[ωB97M-V//r2SCAN+rVV10] H-covered 3C-SiC(001)-2×1, reaction H* → H(g) (desorption of a radical) at a surface Si atom, 1.52 nm² surface cell (remark: not checked against measurements): calculated desorption energy = 3.97 eV
[rev-vdW-DF2//r2SCAN+rVV10] otherwise clean GaAs(111)B-2×2, reaction C2H5* → C2H5(g) (desorption of a radical) at a surface As adatom, one As neighbor left uncapped, A_cell = 1.66 nm² (remark: not checked against measurements): calculated desorption energy = 0.81 eV